DFT results

At the r²SCAN level, theta-Ni2Si in P63/mmc shows a density of states N(E) averaged over approximately EF ± 0.2 eV of 0.545 states/eV per atom.